bare Ge(100), with buckled dimers (p(2×2)), F atom (bonded to C; F-C 1.34 Å; one of 2 alike) of intact adsorbed hexafluorobutadiene, coverage 0.78 per nm² by r2SCAN on r2SCAN+rVV10 geometries -> Bader charge of F (ground state) -0.66 e, Bader charge of F (with the core hole, counting its charge) 0.05 e, adsorbate's gain of Bader electrons with the core hole (which overstates the charge transfer) 0.28
monoclinic HfO₂ (space group P2₁/c, no. 14), F_O–Ti_Hf pair, charge +1, on the O site with 3 Hf at 2.04 to 2.14 Å, atom: F with 1 Ti at 2.14 Å, 2 Hf at 2.18 to 2.27 Å and 6 O at 2.48 to 2.76 Å, part of the defect by DFT (r2SCAN) -> Bader charge of F (ground state) -0.78 e
wurtzite BeO (space group P63mc), F on O's site next to F on O's site, charge 0, atom: F with 3 Be at 1.55 to 1.97 Å, part of the defect by DFT (r2SCAN) (remark: leaves out electrons in basins with no nucleus) -> Bader charge of F (ground state) -0.92 e
β-Si₃N₄(0001) (6.0 OH/nm², 6.0 NH/nm²), F atom (bonded to B; accepting an H bond from N; one of 2 alike) of intact adsorbed BF3, adsorbed at an areal density of 0.67/nm² by r2SCAN on r2SCAN+rVV10 geometries (remark: the surface is metastable, as it has a lower form; a bond of the surface opens) -> Bader charge of F (ground state) -0.86 e, Bader charge of F (with the core hole, counting its charge) -0.03 e, adsorbate's gain of Bader electrons with the core hole (which overstates the charge transfer) 0.11
4H-SiC (space group P6₃mc, no. 186), As_Si–F_C pair, 4H polytype, charge +2, on the C site with 4 Si at 1.89 Å and the Si site with 4 C at 1.89 to 1.90 Å, atom: F with 2 Si at 1.83 to 1.84 Å, part of the defect by DFT (r2SCAN) -> Bader charge of F (ground state) -0.98 e
clean MgO(100), F atom (bonded to Cl) of intact adsorbed ClF3, adsorbed at an areal density of 0.71/nm² by r2SCAN on r2SCAN+rVV10 geometries (remark: at best metastable, as a reacted form is lower) -> Bader charge of F (ground state) -0.46 e
bare Cu(111), F atom (in F5Mo; bonded to Mo, and to Cu of the surface; F-Mo 1.94 Å, F-surface Cu 2.14 Å; one of 2 alike) of the adsorbed product of the step MoF6 → MoF5* + F*, coverage 1.14 per nm² by r2SCAN on r2SCAN+rVV10 geometries (remark: may be in another magnetic state; the product may have lower forms) -> Bader charge of F (ground state) -0.65 e, Bader charge of F (with the core hole, counting its charge) -0.03 e, adsorbate's gain of Bader electrons with the core hole (which overstates the charge transfer) 0.74
cubic ZrC (space group Fm-3m, no. 225), one F atom captured by the Zr monovacancy, F environment: 5 Zr + 2 C, off-lattice host C by DFT (r2SCAN) -> Bader charge of F -0.87 e, Bader volume of F 11.1 Å³
bare anatase TiO2(101), F atom (bonded to Ti of the surface; F-surface Ti 1.77 Å) of reacted XeF2 (split into Xe (with no bond to the surface) and 2 × F (on Ti)), coverage 0.86 per nm² by r2SCAN on r2SCAN+rVV10 geometries (remark: other products may be lower) -> Bader charge of F (ground state) -0.61 e, Bader charge of F (with the core hole, counting its charge) 0.04 e, adsorbate's gain of Bader electrons with the core hole (which overstates the charge transfer) 0.32
tetragonal SrTiO₃, F_O–Mg_Ti pair, charge -1, on the O site with 2 Ti at 1.96 Å and 4 Sr at 2.76 Å, atom: F with 1 Mg at 2.00 Å, 1 Ti at 2.12 Å and 4 Sr at 2.60 to 2.95 Å, part of the defect by DFT (r2SCAN) -> Bader charge of F (ground state) -0.86 e
Si₀.₅Ge₀.₅(100)(2×1) surface with one chlorine atom bonded to each end of every dimer, F atom (bonded to Si of the surface) of reacted XeF2 (split into Xe (with no bond to the surface), F (on Ge and Si) and F (on Si)), adsorbed at an areal density of 0.82/nm² by r2SCAN on r2SCAN+rVV10 geometries (remark: one random arrangement of the alloy; other products may be lower) -> Bader charge of F (ground state) -0.86 e, Bader charge of F (with the core hole, counting its charge) -0.07 e, adsorbate's gain of Bader electrons with the core hole (which overstates the charge transfer) 0.20
cubic VC (space group Fm-3m, no. 225), Fᵢ diffusion, kick-out geometry at rest (F replaces C, which is ejected), at the highest saddle point of 3D diffusion, 2 nearest-neighbour V, C host atoms relaxed off their sites by DFT (r2SCAN) (remark: run without spin, though r2SCAN would give the crystal moments) -> Bader charge of F -0.81 e, Bader volume of F 9.0 Å³
monoclinic ZrO₂, Ca_Zr–F_O pair, charge -1, on the O site with 3 Zr at 2.05 to 2.16 Å, atom: F with 2 Zr at 2.11 to 2.24 Å, 1 Ca at 2.24 Å and 2 O at 2.50 to 2.63 Å, part of the defect by DFT (r2SCAN) -> Bader charge of F (ground state) -0.80 e